{"compound": "free-standing (111) slab of polar orthorhombic (Pca21) HfO₂ with 5 cation layers", "system": "polar c axis, F⁻ adsorption on the positive face and F-for-O substitution on the negative face, 2 of each per 45 Å² surface cell", "method": "PBEsol on r2SCAN+rVV10 geometries", "remark": "not checked against measurements", "energy of the uncleaved crystal above the bulk monoclinic phase (space group P21/c) [meV per cation]": 60.0, "vacuum level offset ΔE_vac (positive polar face minus negative polar face) [eV]": 0.05}
{"compound": "free-standing (001) slab of polar orthorhombic (Pca21) Hf₀.₅Zr₀.₅O₂ with 2 cation layers", "system": "2 O removed per 26 Å² on each side and 2 F added for each one removed, polar axis along [001], Hf and Zr on alternating planes, faces identified by the as-cut polarization", "method": "HSE06 on r2SCAN+rVV10 geometries", "remark": "not checked against measurements", "energy of the uncleaved crystal above the bulk monoclinic phase (space group P21/c) [meV per cation]": 67.1}
{"compound": "vacuum-separated ZrO₂ (010) slab containing 5 cation planes and constructed from the nonpolar orthorhombic structure (space group Pbcn)", "system": "Miller indices referred to a 5.0 × 5.6 × 5.2 Å cell, clean surface", "method": "LDA on r2SCAN+rVV10 geometries", "remark": "not checked against measurements", "energy of the uncleaved crystal above the bulk monoclinic phase (space group P21/c) [meV per cation]": 198.1}